Calculations on atomic I coadsorbed with a pre-existing CH2CHCH2 adlayer (5.2 nm⁻²) on Si-terminated NiSi2(111) (slab area 1.15 × 10⁻¹⁴ cm² per cell) with rev-vdW-DF2 (remark: the surface itself rearranges; the layer has a lower arrangement that the search missed; the search may have missed a lower arrangement of the layer) yield a closest I(ads)–Si(surf) contact of 2.63 Å.
Calculations on adsorbed SiH2I2 on NiSi(111) (mixed Ni/Si termination, PF3 precoverage 2.6 nm⁻²) (slab area 1.16 × 10⁻¹⁴ cm² per cell) with rev-vdW-DF2 (remark: it may split as it lands) yield a closest I(ads)–Si(surf) contact of 3.14 Å, a maximum I-Si bond length within the adsorbate of 2.50 Å and a Si–H bond length in the adsorbate of 1.48 Å.